## Sc6Te3SeS2 in C2/m, neutral Te monovacancy (site 1 of 2), 36-atom cell
vdW-DF2 results
mean density of states in a window of roughly ±0.4 eV centred on E_F: 0.593 states/eV per atom

## CdZn5O6 in P31m
DFT-r2SCAN results
a-axis length: 5.726 Å
c-axis length: 5.304 Å

## YAgSSe in R-3m, (0001) surface, 10.9 Å film
DFT-HSE06 results
calculated energy gap: 2.5 eV

## Hg2Zn5Te7 in I-4m2
r2SCAN+D3(BJ)-ATM results
calculated maximum bandgap in the neighbourhood of the Fermi energy: 0.831 eV
calculated HOMO-LUMO gap: 0.831 eV

## Y2CoSi2 in C2/m
PBEsol+DMFT results
largest lasting magnetic moment of any d shell in the paramagnetic regime: 0.274 μB
maximum instantaneous local moment of a d shell: 1.434 μB
mass enhancement factor: 1.200

## Nb6WRh in Pm-3, Mo incorporated on the W sublattice, 1 in 4
DFT-r2SCAN results
a-axis length: 5.182 Å
average distance from the impurity site to the 12 nearest atoms: 2.898 Å
volumetric strain based on volume per atom: -0.046 %

## CaCo6Sb4 in P-6m2, neutral Co monovacancy (10-fold site), 33-atom cell
SCAN+rVV10 results
mean density of states in a window of roughly ±0.4 eV centred on E_F: 0.453 states/eV per atom
spin polarisation near the Fermi level: -6.09 %
total magnetic moment per cell: 19.01 μB
largest atomic spin magnetic moment: 1.463 μB

## Al8C3N4 in R-3m, In substituting for Al (next to 1 N), 1 in 24
r2SCAN+D4 results
remark: doubtful: it includes the strain energy of another functional's geometry
substitutional energy: 2.9 eV

## CdZn5SeTe5 in P3m1, neutral interstitial O, 48-atom cell, from the pure elements
MACE-MPA-0 (machine-learned potential) results
formation enthalpy: -0.3 eV

## RbAlF2Cl2 in P4/mmm
DFT-PBEsol results
volume: 19 Å³/atom

## BaAu2 in I4_1/amd, (110) face, 7.8 Å film
vdW-DF results
remark: doubtful: the k-mesh, or the interpolation on it, may be too coarse
mean density of states in a window of roughly ±0.2 eV centred on E_F: 0.306 states/eV per atom

## Be2Re, (10-10)-cut slab, about 11 Å thick, with Zn for the outermost Be
DFT-HSE06 results
mean density of states in a window of roughly ±0.2 eV centred on E_F: 0.286 states/eV per atom

## SrFe2In3 in Cmcm, Ru incorporated on the Fe sublattice, 1 in 8
MACE-MPA-0 (machine-learned potential) results
remark: not the ground state
substitutional energy: -0.4 eV

## Pd2AuIn2 in P4/mbm
DFT-r2SCAN results
a-axis length: 7.423 Å
c-axis length: 3.316 Å
density: 11.62 g/cc
mean distance to the closest neighbouring atom: 2.717 Å
closest atom–atom distance: 2.678 Å

## Heusler FeCo2Ge, Mn incorporated on the Ge sublattice, 1 in 8
vdW-DF2 results
mean density of states in a window of roughly ±0.4 eV centred on E_F: 1.109 states/eV per atom
spin polarisation near the Fermi level: -60.44 %
total magnetic moment per cell: 47.71 μB
largest atomic spin magnetic moment: 3.324 μB

## rutile IrO2, (101) face, 10.3 Å film
DFT-HSE06 results
remark: doubtful: it includes the strain energy of another functional's geometry
E_surf: 2.0 J/m^2

## RbCuO2 in C2/c, Ba incorporated on the Rb sublattice, 1 in 8
DFT-r2SCAN results
a-axis length: 4.811 Å
b: 11.74 Å
c-axis length: 5.437 Å
average distance from the impurity site to the 6 nearest atoms: 2.712 Å
volumetric strain based on volume per atom: -1.161 %

## Ta2WMoSe8 in P-6m2
DFT-HSE06 results
mean density of states in a window of roughly ±0.4 eV centred on E_F: 0.298 states/eV per atom

## Cu2ZnO4 in I4_1/amd
PBE0 results
remark: not the ground state; doubtful
calculated maximum bandgap in the neighbourhood of the Fermi energy: 2.375 eV
calculated HOMO-LUMO gap: 2.375 eV

## WCl4 in C2/m
PBE0-1/3 results
calculated HOMO-LUMO gap: 2.431 eV

## FeAlSi in I4mm, neutral Si monovacancy, 27-atom cell
DFT-PBEsol results
mean density of states in a window of roughly ±0.4 eV centred on E_F: 0.289 states/eV per atom
spin polarisation near the Fermi level: 49.08 %
total magnetic moment per cell: 5 μB
largest atomic spin magnetic moment: 0.767 μB

## Zr4Sn2CN in P-3m1, (11-20) face, 5.0 Å film
DFT-r2SCAN results
mean distance to the closest neighbouring atom: 2.377 Å
slab thickness between the outermost nuclei: 3.295 Å
closest atom–atom distance: 2.103 Å

## SrCd2 in Imma, (110) face, 8.5 Å film
r2SCAN+D3(BJ)-ATM results
mean density of states in a window of roughly ±0.2 eV centred on E_F: 0.671 states/eV per atom

## CoNiInSb in P2_1, (100) face, 14.6 Å film
WC results
remark: doubtful: it includes the strain energy of another functional's geometry
E_surf: 0.9 J/m^2

## In3AlP3Sb in Cm, Sn substituting for Sb, 1 in 4
DFT-HSE06 results
calculated maximum bandgap in the neighbourhood of the Fermi energy: 0.267 eV
calculated HOMO-LUMO gap: 0.000 eV

## Cs2Cd2SPo2 in C2/m
DFT-r2SCAN results
formation energy: -0.9 eV per atom

## SnSi6C in Cm, (010) face, 7.3 Å film
TM results
remark: doubtful: the gap is so narrow that the bands may be crossed or inverted
calculated energy gap: 0.1 eV

## In2Ga6As3PSb4 in Fmm2
DFT-HSE06 results
formation energy: -0.3 eV per atom

## V2Sn in I4/mmm, (110) face, 4.6 Å film
DFT (LDA) results
remark: doubtful: it includes the strain energy of another functional's geometry
E_surf: 1.7 J/m^2

## WAu in Pm-3m, (110) face, 4.5 Å film
optB88-vdW results
remark: doubtful: it includes the strain energy of another functional's geometry
E_surf: 1.5 J/m^2

## PtPd6Au2 in C2/m
EAM (force field) results
bulk modulus B_0: 181 GPa

## ScBiO4 in P2/c
MACE-MPA-0+D3(BJ) (machine-learned potential) results
polycrystalline shear modulus in the Voigt-Reuss-Hill approximation: 62.44 GPa
Young's modulus (Voigt–Reuss–Hill average): 163.7 GPa
Poisson's ratio from the Hill-averaged bulk and shear moduli: 0.311
aggregate compressional wave velocity V_P: 5.801 km/s
transverse acoustic velocity v_T in polycrystalline form: 3.038 km/s
Debye temperature derived from elastic moduli: 430.2 K